Simulation summary

Crystal & System & Theory & Remark & Result \\
\hline
freestanding (100)-oriented Hf$_{0.5}$Zr$_{0.5}$O$_2$ thin film 12 cation layers thick, cut from the ferroelectric orthorhombic Pca2_1 phase & polarization along the c axis, alternating Hf/Zr layers, bare surfaces & r2SCAN+rVV10 & not checked against measurements & separation of cation layers 7 and 8 (layer 1 at the face with positive polarization charge) 2.626 angstrom; separation of cation layers 8 and 9 (layer 1 at the face with positive polarization charge) 2.628 angstrom; separation of cation layers 9 and 10 (layer 1 at the face with positive polarization charge) 2.632 angstrom; separation of cation layers 10 and 11 (layer 1 at the face with positive polarization charge) 2.644 angstrom; separation of cation layers 11 and 12 (layer 1 at the face with positive polarization charge) 2.664 angstrom \\
SiO$_2$ on (001)-oriented Si & Si dangling bond (backed by three Si, a model of the Pb1 centre) with added H near the interface, 0.7 Å deep in Si, measured from interface 2 & HSE06 & one site in one model & total spin magnetization in charge state 0 0.00 μ_B \\